Q: What does PBEsol give for In1 Pt1 Sn1 (Pmmn, #59)?
A: The atomic volume is 21.9 Å³/atom.

Task: estimate the SevenNet-0 (machine-learned potential) result for LaYAl2O6 (I-42m).
Answer: atomic volume 10.8 Å³/atom

Q: What does r2SCAN give for TiSiO4 (F-43m)?
A: The atomic volume is 20.7 Å³/atom.

Q: What does PBE+D3(BJ) give for ordered In0.5Ga0.5Se0.5Te0.5 (P-6m2, #187) (at 2 GPa)?
A: The atomic volume is 27.8 Å³/atom.